DFT results

An O atom (neighbours Ga at 1.82 Å (which has 4 O), Ga at 1.88 Å (4 O), Zn at 1.99 Å (4 O); H at 2.27 Å; 2.27 Å from the defect) at interstitial H (charge -1; as H on metal; nearest metals Ga at 1.6 Å, Ga at 1.7 Å, Ga at 2.9 Å, Ga at 3.1 Å and Ga at 3.2 Å) in amorphous In-Ga-Zn oxide (In:Ga:Zn = 1:4:1) was studied in r2SCAN ΔSCF (remark: not checked against measurements; a learned potential made the glass; usually not the lowest form at this charge; without the cell's charged background, about 0.2 eV higher per unit of positive charge), where its O 1s binding energy relative to the average for oxygen in the defect-free film equals -0.65 eV.

An O atom (bonded to H and C, and to Al of the surface) of intact adsorbed iPrOH on a-Al2O3 with OH coverage of 7.2 nm⁻² (coverage 0.90 × 10¹⁴ cm⁻²) was studied in HSE06 ΔSCF on r2SCAN+rVV10 geometries (remark: not checked against measurements; one small patch, and a learned potential made the glass; the surface is metastable, as it has a lower form), where its core-level O 1s binding-energy shift (relative to O bonded to H and C in gaseous iPrOH) equals 0.98 eV.

The complex formed by a H interstitial and a Sc vacancy (H_i–V_Sc) in bixbyite Sc2O3 (charge -2, on the Sc site with 6 O at 2.08 to 2.16 Å, atom: O with 1 H at 0.99 Å and 3 Sc at 2.17 to 2.23 Å, 1.0 Å from the defect) was studied in PBEsol ΔSCF on r2SCAN geometries (remark: such values missed their lab check), where its O 1s core-electron binding energy shift (ΔCEBE) relative to the pristine lattice equals 0.99 eV.

Within r2SCAN ΔSCF, an O atom (bonded to 2 Zr at 2.11 to 2.25 Å and 2 Hf at 2.21 to 2.34 Å; 4.3 Å into the orthorhombic Hf0.5Zr0.5O2 from the electrode's outer plane that the polarization points away from) in a stack of metal–insulator–metal stack of o-Hf0.5Zr0.5O2 with W(001) as both electrodes (remark: atoms' shifts narrowly missed their lab check; one small model of the interface; the shift's zero is unsure by a few tenths of an eV) is found to have an O 1s XPS chemical shift referenced to the mean line of atoms 3 to 5.5 Å from the metal in orthorhombic Hf0.5Zr0.5O2 of 0.03 eV.

Within r2SCAN ΔSCF on HSE06 geometries, an O atom (bonded to 4 Al at 1.81 to 2.11 Å; 3.9 Å into the amorphous Al2O3 from the interface) in a stack of all-amorphous HfO2-on-Al2O3 stack (remark: atoms' shifts narrowly missed their lab check; one small model of the interface; the band offset between the layers probably has the wrong sign) is found to have an oxygen 1s binding energy minus its average over the interior of the amorphous HfO2 layer of 1.43 eV.

An added O atom (bonded to 5 W at 1.96 to 2.32 Å; 3.5 Å into the electrode from the electrode's outer plane) at interstitial O (3.5 Å into the electrode from the electrode's outer plane) in a stack of metal-insulator-metal stack (monoclinic HfO2(010), W(110) electrodes, O excess of 5.6 atoms/nm²) was studied in PBEsol ΔSCF on r2SCAN geometries (remark: atoms' shifts narrowly missed their lab check; one small model of the interface; the shift's zero is unsure by a few tenths of an eV; includes this model's interface dipole), where its binding-energy shift of the O 1s photoelectron line from its mean position in defect-free m-HfO2(010) at 3–5.5 Å from the metal equals 1.35 eV, its O 1s initial-state BE shift relative to the average for atoms between 3 and 5.5 Å from the metal in pristine monoclinic HfO2(010) equals 2.28 eV and its final-state relaxation contribution to the O 1s binding energy shift relative to the average for atoms 3 to 5.5 Å from the metal in pristine monoclinic HfO2(010) equals -0.93 eV.

An O atom (neighbours Ga at 1.82 Å (which has 4 O), In at 2.13 Å (3 O), In at 2.20 Å (6 O); 2.95 Å from the defect) at an O vacancy holding one H (charge -1; as H on metal; the missing O was bonded to 2 In and 1 Zn; nearest metals Zn at 1.7 Å, In at 1.7 Å, In at 2.3 Å, Zn at 3.2 Å and In at 3.3 Å) in amorphous InGaZnO4 of low density (5.53 g/cm³) was studied in LAK ΔSCF on r2SCAN geometries (remark: not checked against measurements; a learned potential made the glass; metals trap two of the electrons, and in HSE06 such forms are almost never as stable as charge +1; without the cell's charged background, about 0.2 eV higher per unit of positive charge), where its O 1s binding energy relative to the average for oxygen in the defect-free film equals -0.32 eV.

Within HSE06 ΔSCF on r2SCAN geometries, an O atom (of a hydroxyl; neighbours Ga at 1.85 Å (which has 4 O), In at 2.13 Å (5 O); H at 0.999 Å; 1.0 Å from the defect) at interstitial H (charge -1; as a hydroxyl; nearest metals Ga at 2.5 Å, Ga at 2.6 Å, Ga at 2.6 Å, In at 2.7 Å and Ga at 3.4 Å) in amorphous indium gallium zinc oxide with an atomic ratio of In:Ga:Zn = 1:2:1 (remark: a learned potential made the glass; metals trap two of the electrons, and in HSE06 such forms are almost never as stable as charge +1; includes a lasting rearrangement of the glass; without the cell's charged background, about 0.2 eV higher per unit of positive charge) is found to have an O 1s binding energy relative to the average for oxygen in the defect-free film of 1.08 eV.

An O atom (neighbours In at 2.11 Å (which has 5 O), In at 2.30 Å (6 O), In at 2.31 Å (6 O), Zn at 2.45 Å (5 O)) in amorphous In-Zn oxide (In:Zn = 1:1) (defect-free, quenched sample 2) was studied in r2SCAN ΔSCF (remark: not checked against measurements; a learned potential made the glass), where its O 1s binding energy relative to the average for oxygen in the defect-free film equals -0.37 eV.

Within LAK ΔSCF on r2SCAN geometries, an O atom (neighbours Ga at 1.85 Å (which has 4 O), Zn at 1.90 Å (4 O), Ga at 2.09 Å (5 O); 3.48 Å from the defect) at an O vacancy (charge +2; the missing O was bonded to 3 Ga; nearest metals Ga at 1.7 Å, Ga at 1.9 Å, Zn at 3.1 Å, Zn at 3.3 Å and Ga at 3.4 Å) in amorphous indium gallium zinc oxide with an atomic ratio of In:Ga:Zn = 1:3:2 (remark: not checked against measurements; a learned potential made the glass; includes a lasting rearrangement of the glass; without the cell's charged background, about 0.2 eV higher per unit of positive charge) is found to have an O 1s binding energy relative to the average for oxygen in the defect-free film of -0.53 eV.

Within PBEsol ΔSCF on r2SCAN+rVV10 geometries, an O atom (in C2H3O2, which has no bond to the surface; bonded to C; accepting 2 H bonds from N; one of 2 alike) of reacted acetic acid (split into C2H3O2 (with no bond to the surface) and H (on N)) on AlN(0001) with NH2 (θ = 3/4) and NH3 (θ = 1/4) coadsorbed on separate top-layer Al atoms (coverage 1.00 × 10¹⁴ cm⁻²) (remark: not checked against measurements; the slab has an unscreened polarization field; other products may be lower) is found to have an O 1s binding energy shift relative to O bonded to C in gas-phase AcOH of -3.58 eV.

An O atom (neighbours Ga at 1.88 Å (which has 5 O), In at 2.05 Å (6 O), In at 2.18 Å (6 O); 2.75 Å from the defect) at interstitial H (charge -1; as H on metal; nearest metals Ga at 1.5 Å, Ga at 2.6 Å, Ga at 2.9 Å, In at 2.9 Å and In at 3.3 Å) in indium gallium oxide (amorphous, 2 In per 1 Ga) was studied in LAK ΔSCF on r2SCAN geometries (remark: not checked against measurements; a learned potential made the glass; usually not the lowest form at this charge; includes a lasting rearrangement of the glass; without the cell's charged background, about 0.2 eV higher per unit of positive charge), where its O 1s binding energy relative to the average for oxygen in the defect-free film equals -0.90 eV.

Within r2SCAN ΔSCF on HSE06 geometries, an O atom (bonded to 2 Zr at 2.03 to 2.09 Å and 1 Hf at 2.23 Å; 2.2 Å from the defect's centre; 2.8 Å into the orthorhombic Hf0.5Zr0.5O2 from the interface) at an O vacancy (charge +2; 1.8 Å into the orthorhombic Hf0.5Zr0.5O2 from the interface) in a stack of orthorhombic Hf0.5Zr0.5O2(100) on amorphous SiO2 (remark: atoms' shifts narrowly missed their lab check; one small model of the interface; the alloy is an ordered stand-in) is found to have an O 1s chemical shift relative to the same atom in the absence of the defect of 0.92 eV.

An O atom (bonded to 1 H at 1.00 Å and 2 Si at 1.74 Å; bonded to the added H; 2.6 Å into the amorphous SiO2 from the interface) at interstitial H (charge +1; 3.0 Å into the amorphous SiO2 from the interface) in a stack of SiO2 layer on the (110) surface of silicon was studied in HSE06 ΔSCF (remark: atoms' shifts narrowly missed their lab check; one small model of the interface), where its O 1s core-level shift with respect to the mean binding energy in the interior of a-SiO2 without the defect equals 3.21 eV.

Within HSE06 ΔSCF on r2SCAN+rVV10 geometries, an O atom (in C5HF6O2; bonded to C, and to Si of the surface) of reacted hexafluoroacetylacetone (enol) (split into C5HF6O2 (on Si) and H (on O)) on dehydrated amorphous SiO2 surface exposing strained silicon atoms and bearing 1.4 free OH groups per square nanometer (coverage 0.69 × 10¹⁴ cm⁻²) (remark: not checked against measurements; one small patch, and a learned potential made the glass; the surface is metastable, as it has a lower form; other products may be lower) is found to have a core-level O 1s binding-energy shift (relative to O bonded to C in gaseous Hhfac) of 0.48 eV.

An O atom (in C6H15O3Si; bonded to C and Si) of the adsorbed product of the step O-H* + Si(OEt)4 → O-Si(OEt)3* + EtOH on hydroxylated monoclinic HfO2(-111) surface (2.3 terminal OH/nm², 2.3 bridging OH/nm²) (coverage 0.76 × 10¹⁴ cm⁻²) was studied in PBEsol ΔSCF on r2SCAN+rVV10 geometries (remark: not checked against measurements; the product may have lower forms), where its O 1s core-level shift (CLS) referenced to O bonded to C and Si in gas-phase tetraethoxysilane equals -1.14 eV.

An O atom (bonded to 4 Hf at 2.18 to 2.33 Å; 2.2 Å from the defect's centre; 4.6 Å into the amorphous HfO2 from the electrode's outer plane) at an O vacancy (3.3 Å into the amorphous HfO2 from the electrode's outer plane) in a stack of Ru(0001)/amorphous HfO2/Ru(0001) stack was studied in LAK ΔSCF on r2SCAN geometries (remark: atoms' shifts narrowly missed their lab check; one small model of the interface; the stack has a lower, rebuilt form; the shift's zero is unsure by a few tenths of an eV), where its O 1s core-level shift (CLS) referenced to the average binding energy 3 to 5.5 Å from the metal in amorphous HfO2 with the defect absent equals 0.82 eV.

An O atom (bonded to 3 Al at 1.72 to 1.93 Å; 3.0 Å from the defect's centre; 5.4 Å into the amorphous Al2O3 from the interface at the Ga face (0001) of Al0.25Ga0.75N) at an O vacancy (charge +2; 4.8 Å into the amorphous Al2O3 from the interface at the Ga face (0001) of Al0.25Ga0.75N) in a stack of Al2O3 film on the Al0.25Ga0.75N(0001) substrate was studied in PBEsol ΔSCF on HSE06 geometries (remark: atoms' shifts narrowly missed their lab check; one small model of the interface; the glass has partly ordered; includes a wider rearrangement of the stack), where its O 1s chemical shift relative to the same atom in the absence of the defect equals 1.24 eV, its O 1s chemical shift due to initial-state effects, relative to the same atom in the defect-free system equals 1.17 eV and its final-state term of ΔEB(O 1s) relative to the same atom in the defect-free model equals 0.07 eV.

An O atom (bonded to 1 H at 0.97 Å, 1 Si at 1.65 Å and 1 In at 2.30 Å; bonded to the added H; 1.0 Å into the amorphous SiO2 from the interface) at interstitial H (charge +1; 1.8 Å into the amorphous SiO2 from the interface) in a stack of amorphous SiO2 on amorphous InGaZnO4 was studied in PBEsol ΔSCF on HSE06 geometries (remark: atoms' shifts narrowly missed their lab check; one small model of the interface; includes a wider rearrangement of the stack; includes this model's interface dipole), where its O 1s core-level shift with respect to the mean binding energy in the interior of a-InGaZnO4 without the defect equals 2.16 eV, its initial-state (IS) core-level shift ΔEIS of O 1s, with the mean binding energy inside the defect-free amorphous InGaZnO4 taken as zero equals 0.64 eV and its ΔBE(O 1s), final-state component, w.r.t. avg. BE inside defect-free a-InGaZnO4 equals 1.52 eV.

In replacing Ga (In_Ga) in β-Ga2O3 (charge 0, on the Ga site with 6 O at 1.94 to 2.07 Å, atom: O with 2 Ga at 1.82 Å and 1 In at 2.07 Å, 2.1 Å from the defect) was studied in r2SCAN ΔSCF (remark: such values missed their lab check), where its O 1s BE shift referenced to the same crystallographic site in the pristine host equals -0.13 eV, its O 1s BE shift referenced to the mean over O sites in the pristine host equals 0.00 eV, its O 1s initial-state CLS vs. the equivalent site in defect-free bulk equals -0.13 eV and its screening contribution to the O 1s binding-energy shift with respect to the corresponding site in the pristine crystal equals 0.00 eV.

Within HSE06 ΔSCF on r2SCAN geometries, an O atom (neighbours Ga at 1.87 Å (which has 5 O), Ga at 1.92 Å (3 O), Zn at 1.93 Å (4 O); 3.07 Å from the defect) at an O vacancy (charge 0; the missing O was bonded to 3 Ga; nearest metals Ga at 1.6 Å, Ga at 1.7 Å, Ga at 2.4 Å, Ga at 2.8 Å and Zn at 3.1 Å) in gallium zinc oxide (amorphous, 2 Ga per 1 Zn) (remark: not checked against measurements; a learned potential made the glass; includes a lasting rearrangement of the glass) is found to have an O 1s binding energy relative to the average for oxygen in the defect-free film of -1.20 eV.

Within RPBE ΔSCF on r2SCAN+rVV10 geometries, an O atom (bonded to H and O) of intact adsorbed H2O2 on bare Ir(111) surface (coverage 0.98 × 10¹⁴ cm⁻²) (remark: not checked against measurements; at best metastable, as a reacted form is lower) is found to have an O 1s XPS chemical shift with respect to O bonded to H and O in H2O2 gas, with the work function of the surface before adsorption added of -3.88 eV.

An O atom (bonded to H, and to 3 Mo of the surface) of intact adsorbed OH on bare Mo(110) surface (coverage 0.89 × 10¹⁴ cm⁻²) was studied in r2SCAN ΔSCF on r2SCAN+rVV10 geometries (remark: not checked against measurements), where its work-function-corrected O 1s binding energy shift vs. O with 2 bonded H neighbours in H2O vapour (Φ of the adsorbate-free surface added) equals -2.87 eV, its initial-state (IS) shift of the O 1s core-electron binding energy from that of O attached to 2 H in gaseous H2O, corrected by adding the adsorbate-free surface's work function equals 2.11 eV and its screening contribution to the O 1s binding energy shift with respect to O bound to 2 H in gaseous H2O, with the work function of the adsorbate-free surface added equals -4.98 eV.

Within HSE06 ΔSCF on r2SCAN geometries, an O atom (of a hydroxyl; neighbours In at 2.08 Å (which has 5 O), In at 2.26 Å (6 O), In at 2.59 Å (5 O); H at 0.986 Å; 0.99 Å from the defect) at interstitial H (charge -1; as a hydroxyl; nearest metals In at 2.6 Å, In at 2.6 Å, In at 2.7 Å, Ga at 2.8 Å and In at 2.8 Å) in amorphous indium gallium zinc oxide with an atomic ratio of In:Ga:Zn = 2:2:1 (remark: a learned potential made the glass; it may ionize in a larger cell; metals trap two of the electrons, and in HSE06 such forms are almost never as stable as charge +1; without the cell's charged background, about 0.2 eV higher per unit of positive charge) is found to have an O 1s binding energy relative to the average for oxygen in the defect-free film of 0.93 eV.